First-principles data

RPBE run on (021) In5Bi2Te surface (#8) (remark: perhaps lowered by a distortion) finished: specific surface energy = 0.2 J m⁻²
r2SCAN+rVV10 run on BaMg(SeO3)2 (#14) finished: calculated band gap = 4.3 eV
DFT-r2SCAN run on CoGa2 (#123) finished: shear modulus of elasticity = 72 GPa
r2SCAN+rVV10 run on Mg2CdZn2Se5 (C2), neutral Se vacancy finished: change in net spin moment caused by a single vacancy = 0.00 μ_B
DFT-r2SCAN run on Hf4GaN2 (#63), neutral nitrogen-site vacancy finished: change in net spin moment caused by a single vacancy = 0.00 μ_B
DD-RSH-CAM run on β-Mg2SiO4 finished: calculated fundamental gap at the DD-RSH-CAM level = 8.89 eV; vs expt.: Mg2SiO4 (forsterite, Pnma): band gap 8.8 eV (298 K, approximate value)
DFT-r2SCAN run on ZrVGe (#129) finished: largest atom-resolved magnetic moment = 0.94 μ_B, saturation magnetic polarisation J_s = 0.00 T, absolute value of the spin polarization at E_F = 0.00 %, energy of the lowest non-ferromagnetic order relative to the ferromagnetic state = -12 meV per magnetic atom
DFT-r2SCAN run on S-phase MgCuAl2 finished: volumetric mass density = 3.63 g/cc, energy above the convex hull of competing phases = -27 meV/atom, cohesive energy of the solid = 3.39 eV per atom, electronic DOS g(E_F) = 0.27 per eV per atom